Calculated properties

* clean GaAs(110) surface after uptake of 4.4 Cl atoms/nm², 1.35 nm² cell: HSE06//r2SCAN+rVV10 (remark: a rebuilt layer, which a real surface needn't reach; r2SCAN+rVV10 missed its lab check on level shifts) valence band maximum of the slab relative to vacuum -6.28 eV, lowest unoccupied state of the slab, referenced to the vacuum level -4.62 eV